(110)-oriented molybdenum with 4.8 × 10¹⁴ fluorine atoms/cm² added to its bare surface, recoil ejection of MoF2 from the surface, recoil of 10.04 eV along the outward normal given to the entire MoF2 group with the ligands it shares with neighbours, 10 Mo–Mo and 4 F–Mo surface bonds, Mo 1.37 Å beneath the top atom, cell area 0.84 nm², 0 K, one trajectory
functional: r2SCAN molecular dynamics
m(MoF2) within the atomic spheres at t = 14.84 fs: 0.00 Bohr magnetons
m(MoF2) within the atomic spheres at t = 30.23 fs: 1.89 Bohr magnetons
m(MoF2) within the atomic spheres at t = 50.04 fs: 2.55 Bohr magnetons
m(MoF2) within the atomic spheres at t = 69.48 fs: 2.88 Bohr magnetons
m(MoF2) within the atomic spheres at t = 95.64 fs: 3.02 Bohr magnetons
m(MoF2) within the atomic spheres at t = 125.06 fs: 3.07 Bohr magnetons